Simulation summary

With HSE06, we obtain for missing N atom near the interface of a SiO2 film on GaN(1-100) (in GaN, 3.3 Å from interface 1, bonded to 4 Ga atoms) (remark: one site in one model) a net spin moment of the cell at charge +3 of 0.00 Bohr magnetons and a shortest distance between Ga atoms on opposite sides of the vacancy, charge state +3 of 3.79 angstrom.

With r²SCAN+rVV10, we obtain for one B atom + pristine 1L-WS2 (1H phase, no substrate) (landing-site geometry) (remark: bonds of the sheet break open) a net magnetic moment of 1 Bohr magnetons.